Calculated properties

Crystal; Symmetry; Case; Theory; Remark; Surface energy [J/m²]
Cd1 Mg1 S3 Zn1; #44; (100) surface plane, 7.9 Å slab; DFT-LDA; doubtful: it includes the strain energy of another functional's geometry; 0.67
Ca1 Ge1 Zn1; #194; (11-20) surface plane, 6.4 Å slab; HSE06 hybrid DFT; doubtful: it includes the strain energy of another functional's geometry; 1.14
Cu1 Sb1 Se1; #31; (100) surface plane, 7.7 Å slab; PET-MAD-S 1.6 (machine-learned potential); -; 0.31
Au1 Cu1 In1 Y1; #216; (110) surface plane, 4.8 Å slab; PET-MAD-S 1.6 (machine-learned potential); -; 1.11
Ge2 S1 Te1; #11; (110) surface plane, 16.4 Å slab; PET-OMAD-S (machine-learned potential); -; 0.34
Mo1 Rh1 Ta1 Ti1; #216; (110) surface plane, 11.1 Å slab; PET-OMAD-S (machine-learned potential); -; 2.53
Ca5 Se6 Sr1; #12; (010) surface plane, 12.6 Å slab; r²SCAN+D3(BJ); -; 1.06
Cr1 Ir2; #189; (10-10) surface plane, 18.5 Å slab; BLYP; doubtful: it includes the strain energy of another functional's geometry; 1.98
Mg2 Sc2 Zr1; #139; (101) surface plane, 9.5 Å slab; DFT (PBEsol); -; 1.35
Fe2P2O7; P21/c; (010) surface, 4.9 Å film; CHGNet 0.3.0 (machine-learned potential); -; 0.35
Ru1 Zr5; #123; (110) surface plane, 4.6 Å slab; DFT (PBEsol); -; 1.62
Fe1 Ir2; #12; (100) surface plane, 9.3 Å slab; HSE12s; "not the ground state; doubtful: it includes the strain energy of another functional's geometry"; 2.76
TiMnSb; P4/nmm; (100) surface, 6.1 Å film; PET-OMat-S (machine-learned potential); -; 1.39
Ta3Pd; Cmmm; (100) surface, 8.6 Å film; HSE12s; doubtful: it includes the strain energy of another functional's geometry; 2.73
Mg6 N1 Si2; #225; (111) surface plane, 4.9 Å slab; DFT (PBEsol); -; 0.84
Al1 In4 P2 Sb3; #44; (010) surface plane, 6.6 Å slab; r2SCAN meta-GGA; -; 0.59
In1 Zn1 Zr4; #12; (110) surface plane, 14.5 Å slab; HSE06 hybrid DFT; doubtful: it includes the strain energy of another functional's geometry; 1.57
La5 Pt2; #15; (001) surface plane, 7.2 Å slab; WC; doubtful: it includes the strain energy of another functional's geometry; 1.11
SrBeAsH; P3m1; (11-20) surface, 7.9 Å film; PBEsol+D3(BJ); doubtful: it includes the strain energy of another functional's geometry; 1.30
Mo3 Nb2 Si10; #69; (010) surface plane, 8.0 Å slab; r²SCAN+SOC; -; 2.12
Co1 Ni1 Sn4; #166; (11-20) surface plane, 8.7 Å slab; PET-OMat-S (machine-learned potential); -; 0.69
Ag1 Nb1 Se3; #63; (100) surface plane, 3.5 Å slab; DFT (PBEsol); -; 0.58
Co4 Ta1 W1; #164; (10-10) surface plane, 4.0 Å slab; r2SCAN meta-GGA; doubtful: it includes the strain energy of another functional's geometry; 2.87
YSiO; R-3m; (11-20) surface, 3.8 Å film; rev-vdW-DF2; doubtful: it includes the strain energy of another functional's geometry; 1.35